Q: What does a collision-limit estimate on ωB97M(2)//PBE0-D3(BJ) give for the gas-phase reaction TaF4Br → TaF4 + Br (remark: not checked against measurements)?
A: The log10 of an upper bound on the high-pressure rate constant in s⁻¹ (200 °C) is -21.5, the log10 of an upper bound on the high-pressure rate constant in s⁻¹ (300 °C) is -14.8 and the log10 of an upper bound on the high-pressure rate constant in s⁻¹ (400 °C) is -10.1.